Computed values

The H_i–H_i center in rutile titanium(IV) oxide in P42/mnm (charge 0, spin 1, about C1 symmetry, nucleus: Ti with 6 O at 1.99 to 2.04 Å, 7.49 Å from the atom with the most spin) was studied in r2SCAN on HSE06 geometries (remark: hardly checked against measurements for such a metal; much of the isotropic part may be the PAW potential's error; the orbital term is left out, and may be large; in a test radical the isotropic part was over 25% off the all-electron value), where its ⁴⁷Ti isotropic hyperfine coupling constant equals 4.30 MHz.
A surface O atom (bonded to 2 Hf, and to Ga of the adsorbate; 0.3 Å below the adsorbate-free surface's top heavy atom) beside intact adsorbed GaMe3 on clean monoclinic HfO2(001) surface (surface concentration Γ = 0.95 nm⁻²) was studied in r2SCAN on r2SCAN+rVV10 geometries (remark: the surface is metastable, as it has a lower form), where its initial-state Bader charge of O (no core hole) equals -1.32 e and its QTAIM charge of O in the presence of the core hole, including the hole's charge equals -0.80 e.
the reaction Al(CH3)3Cl* → Al(CH3)2Cl* + CH3* on Al-terminated D0₂₃-ZrAl3(110) was studied in harmonic transition-state theory on optB88-vdW//rev-vdW-DF2 (remark: the same calculation in rev-vdW-DF2 missed its lab check on barriers), where its log10 k_fwd (s⁻¹) at 200 °C equals 9.1, its log10 k_fwd (s⁻¹) at 300 °C equals 9.7, its log10 k_fwd (s⁻¹) at 400 °C equals 10.2 and its log10 of the reverse rate constant in s⁻¹ at 300 °C, per site at unit coverages equals 5.0.
diamond-structure Si (Fd-3m) in which O replaces 0.781% of the atoms (N_O = 3.9×10²⁰ cm⁻³) (neutral dopants in a periodic supercell, undoped r2SCAN lattice parameters, C2v site symmetry, without SOC) was studied in TASK on r2SCAN geometries (remark: not checked against measurements), where its rms electron–impurity matrix element times supercell volume at momentum transfer 0.58 Å⁻¹, 0.04 eV from the band edge equals 67 eV Å³.
The band of the torsion of OH bonded to Si (mixed with the bend of OH bonded to Hf; one mode per cell) at the reacting site after the step O-Hf(C5H5)(NMe2)(OH)* + H2O → O-Hf(C5H5)(OH)2* + HNMe2 (earlier: HfCp(NMe2)3 binds at O-H and loses NMe2 as HNMe2, then H2O replaces the grafted group's NMe2 with OH, releasing HNMe2) on OH-terminated α-cristobalite SiO2(101) with 4.9 single Si-OH groups per nm² (A_cell = 1.6 nm²) was studied in r2SCAN+rVV10 (remark: not checked against measurements; the product may have lower forms), where its infrared intensity per cell for polarization perpendicular to the surface equals 8.2 km/mol.
Within optB88-vdW//rev-vdW-DF2, HCOOH* → COOH* + H* on Mo(110) already carrying 2.7 × 10¹⁴ N(CH3)2/cm² (lateral cell area: 1.12 nm²) (remark: the same calculation in rev-vdW-DF2 missed its lab check on clean surfaces' barriers) is found to have a reaction barrier measured from the adsorbed reactant of 0.40 eV, a transition-state energy relative to the separately adsorbed products of 1.02 eV and a transition-state destabilization relative to the clean surface, both energies referenced to the gas (positive = less stable) of 0.01 eV.
Within HSE06-D3(BJ)//r2SCAN+rVV10, the etch step (*Ge)(*GeH)(*Si)Si(OH) + HBr(g) → (*Ge)(*Si)SiBr(OH) + *GeH2 (HBr breaking the Si-Ge dimer bond) on (100)-oriented Si0.5Ge0.5 with every surface dimer passivated as Si–OH and Ge–H, on alternate sides of the dimer row (Si site with initial bond lengths Si–O 1.66 Å, Si–Si 2.36 Å, Si–Ge 2.40 and 2.46 Å, cleavage of the 2.46 Å bond, 1.22 nm² surface cell) (remark: not checked against measurements; one random arrangement of the alloy) is found to have an adsorption energy of the pre-reaction complex (negative if exothermic) of -0.50 eV and a reaction energy ΔEr (product relative to isolated reactants) of -1.12 eV.
a single lead adatom on a bare RuAl(110) surface was studied in transition-state theory on RPBE with rev-vdW-DF2's prefactor (remark: the same calculation in r2SCAN+rVV10 missed its lab check on barriers), where its jump rate per path in the next-easiest direction after the easiest at 25 °C equals 65000 s⁻¹, its jump rate per path in the next-easiest direction after the easiest at 100 °C equals 2.3e+06 s⁻¹, its jump rate per path in the next-easiest direction after the easiest at 250 °C equals 1.3e+08 s⁻¹ and its jump rate per path in the next-easiest direction after the easiest at 400 °C equals 1.2e+09 s⁻¹.
Within optB88-vdW//rev-vdW-DF2, NbF5 adsorbed on Si-terminated NbSi2(10-12) precovered with 5.2 I per nm² (1.53 nm² cell) (remark: the same calculation in rev-vdW-DF2 missed its lab check on clean surfaces; a ligand has nearly left the adsorbed molecule; it binds differently on the clean surface) is found to have a ΔΔE_ads vs. clean surface (positive = weaker binding) of 0.06 eV.
a 5-atom rhodium cluster adsorbed on θ-TaN(0001) whose next N sites are all filled by NH (most stable configuration found, no reaction with the surface) was studied in RPBE (remark: the same calculation in r2SCAN+rVV10 missed its lab check; the intact adatom is only metastable; rests on an intact structure that is metastable against reacting with the surface; an idealized termination), where its energy per atom to break the cluster up completely into isolated adatoms on the surface equals 1.82 eV.
Within transition-state theory on r2SCAN+rVV10, the reaction O-H* + Ti(OiPr)4 → O-Ti(OiPr)3* + iPrOH (first ligand exchange) on hydroxylated m-ZrO2(-111) surface bearing 2.3 terminal and 2.3 bridging OH plus 2.3 H2O per nm² (lateral cell area of 1.33 nm²) (remark: this method missed its lab check on barriers; the products lie above the transition state) is found to have a log10 of the rate coefficient in s⁻¹ for crossing the barrier out of the adsorbed state at 100 °C of 3.8, a log10 of the rate coefficient in s⁻¹ for crossing the barrier out of the adsorbed state at 200 °C of 5.8, a log10 of the rate coefficient in s⁻¹ for crossing the barrier out of the adsorbed state at 300 °C of 7.0 and a log10 of the rate coefficient in s⁻¹ for crossing the barrier out of the adsorbed state at 400 °C of 7.9.
Within PBE0-D3(BJ)//ωB97X-D3(BJ), gaseous Pt(CH3CH2O)F5 (remark: the singlet is spin-contaminated, so the true gap may be twice this; strong spin-orbit coupling is left out) is found to have a relative energy of the singlet (triplet taken as zero) of 4.3 kJ/mol.
Within rev-vdW-DF2//r2SCAN+rVV10, the reaction H(surface) + HF(g) → F(surface) + H2(g) on 4H-SiC(000-1), with one H on each top C atom, after replacing 12.2 H per nm² by F (0.98 nm² cell) (remark: r2SCAN+rVV10 missed its lab check on metals; a rebuilt layer, which a real surface needn't reach; on the hexagonally stacked one of this polytype's two terraces) is found to have a ΔEr averaged over coverage from 0 to this value of -0.12 eV and an average reaction energy from 9.2 per nm² to this coverage of -1.12 eV.
Si–N bond cleavage by aqueous HF2⁻ in the silicon nitride cluster model SiF3-N(SiH3)2 (without additional explicit water molecules, etchant 1 mol L⁻¹, associative route) was studied in ωB97M-V/C-PCM//B3LYP-D4 (remark: this method missed its lab check; no saddle was found, so a constrained structure stands in for it; in ωB97M-V/SMD it lies below a neighboring minimum, so is no barrier from that side; with so few waters the separated reactants lie too high, so the etchant seems too reactive), where its Gibbs free energy change at 25 °C from the separated reactants to transition state 1 (Si-F bond-forming step) equals 27.1 kJ/mol.
Within r2SCAN with half a core hole, an O atom (neighbours Zn at 1.92 Å (which has 4 O), Zn at 1.97 Å (4 O), Ga at 1.99 Å (5 O), Zn at 2.08 Å (4 O)) in amorphous GaZnO_x (Ga/Zn = 1/5) (melt-quench model no. 1, without defects, 1 eV smearing, energy calibration from the experimental ZnO peak position) (remark: not checked against measurements; a learned potential made the glass) is found to have an O K-edge σ_abs at peak 1 of 5 of 0.93 Mb, an O K-edge XAS intensity at the top of peak 2 of 5 (as a cross section) of 1.04 Mb, an O K-edge XANES intensity at the top of peak 3 of 5 (as a cross section) of 0.90 Mb, an O K-edge NEXAFS peak height (absolute cross section, 4th of 5 peaks) of 0.90 Mb and an O K-edge NEXAFS peak height (absolute cross section, 5th of 5 peaks) of 0.46 Mb.
The Mg_Al–S_N center in 2H-aluminium nitride (charge-state-specific ground-state geometry) was studied in HSE06 hybrid DFT (remark: not checked against measurements), where its ε(+1/0) − E_VBM at ΔV/V = -1.5% (hydrostatic) equals 0.285 eV, its ε(+1/0) − E_VBM at ΔV/V = +1.5% (hydrostatic) equals 0.295 eV, its ε(+1/0) − E_VBM at -2% biaxial (001) strain equals 0.425 eV, its ε(+1/0) − E_VBM at +2% biaxial (001) strain equals 0.177 eV, its Fermi level above EV at which the stable charge state changes between +1 and 0, for the lowest-energy defect orientation at -1% strain under uniaxial stress along [100] equals 0.325 eV and its Fermi level above EV at which the stable charge state changes between +1 and 0, for the lowest-energy defect orientation at +1% strain under uniaxial stress along [100] equals 0.278 eV.
Within r2SCAN meta-GGA, CdS (cadmium monosulfide) in P63mc (wurtzite phase, under pure shear stress on the (10-10) plane in the [-12-10] direction) is found to have a true shear stress at a shear strain of 1.4% of 0.23 GPa, a true shear stress at a shear strain of 3.5% of 0.57 GPa, a true shear stress at a shear strain of 7% of 1.11 GPa, a true shear stress at a shear strain of 10.5% of 1.59 GPa, a true shear stress at a shear strain of 14% of 1.99 GPa and a true shear stress at a shear strain of 17.5% of 2.30 GPa.
An O atom (bonded to 3 Ga; 3.34 Å from the defect) at an O vacancy (charge +2; the missing O was bonded to 2 Ga; nearest metals Ga at 2.5 Å, Ga at 2.9 Å, Ga at 3.2 Å, Ga at 3.4 Å and Ga at 3.6 Å) in amorphous Ga2O3 was studied in r2SCAN meta-GGA (remark: such values missed their lab check; a learned potential made the glass; includes a lasting rearrangement of the glass), where its ¹⁷O quadrupolar coupling constant C_Q equals 5.72 MHz and its η (EFG) equals 0.31.
gaseous SiF3(hmds) (name: (bis(trimethylsilyl)amino)trifluorosilane) was studied in G0W0@ωB97X-D3(BJ)//ωB97X-D3(BJ), where its negative of the energy of occupied level 13 relative to vacuum, counted from the highest, degenerate levels grouped equals 15.3 eV, its negative of the energy of occupied level 14 relative to vacuum, counted from the highest, degenerate levels grouped equals 15.6 eV, its negative of the energy of occupied level 15 relative to vacuum, counted from the highest, degenerate levels grouped equals 15.7 eV, its negative of the energy of occupied level 16 relative to vacuum, counted from the highest, degenerate levels grouped equals 15.8 eV, its negative of the energy of occupied level 17 relative to vacuum, counted from the highest, degenerate levels grouped equals 16.4 eV and its negative of the energy of occupied level 18 relative to vacuum, counted from the highest, degenerate levels grouped equals 17.2 eV.
Within r2SCAN meta-GGA, a Ga atom (bonded to 4 O at 1.82 to 1.85 Å) in amorphous In-Ga-Zn oxide (In:Ga:Zn = 1:2:1) (defect-free, quenched sample 7) (remark: such values missed their lab check; a learned potential made the glass) is found to have a ⁷¹Ga C_Q of -11.7 MHz and a η (EFG) of 0.89.
Within a mean-field microkinetic model on r2SCAN+rVV10//rev-vdW-DF2 (worse than guessing on published processes), AB-type thermal ALD of Rh on Rh(211) (A = CpRh(CO)2, B = O2) (doses: 10 Pa for 2 s then 100 Pa for 10 s, with 5 s purges) (remark: this model missed its lab check; every site acts as a step edge in the model; the precursor already loosens a ligand as it lands; the model has no sink for the precursor's carbon, so any that stays limits growth; crowding rests on a rough rule; saturation is unsure, as dense layers rebuild the surface; the slab's lower magnetic state isn't used; self-limited growth) is found to have a net number of Rh atoms deposited per unit area per cycle at 200 °C of 1.5 atoms/nm², a net number of Rh atoms deposited per unit area per cycle at 300 °C of 5.0 atoms/nm² and a net number of Rh atoms deposited per unit area per cycle at 400 °C of 4.9 atoms/nm².
An In atom (bonded to 6 O; 3.69 Å from the defect) at an O vacancy holding one H (charge +1; as H on metal; the missing O was bonded to 3 In; nearest metals In at 2.1 Å, In at 2.2 Å, In at 2.3 Å, In at 3.1 Å and In at 3.2 Å) in amorphous In2O3 was studied in r2SCAN meta-GGA (remark: such values missed their lab check, which had only other elements; a learned potential made the glass), where its QCC C_Q for In-115 equals -153 MHz and its η (EFG) equals 0.60.
Within r2SCAN+rVV10, a single Re adatom on the Ir(111) surface is found to have a shortest adatom–Ir bond length at the global-minimum site of 2.33 Å, an adsorption height at the most stable site, measured from the clean surface's topmost atom of 1.69 Å, a Bader partial charge at the energetically preferred site of 0.48 e, an abs(ms) of the adatom from Hirshfeld partitioning, lowest-energy adsorption site of 0.00 μB and an energy in the hcp hollow less that in the fcc hollow of -0.126 eV.
the reaction Ni(tmeda)Cl2* → Ni(CH3N(CH2)CH2CH2N(CH3)CH3)Cl2* + H* on Ni/Si-terminated NiSi(111) precovered with 5.2 Cl per nm² (1.54 nm² cell, tmeda: tetramethylethylenediamine) was studied in RPBE//rev-vdW-DF2 (remark: the layer rearranges into a higher form than its reference, and a lower one may exist; the search may have missed a lower arrangement of the layer; may be bound too weakly, as this method favours another spin; the reactant is unbound in this method, so this means little), where its reaction barrier measured from the adsorbed reactant equals 2.34 eV.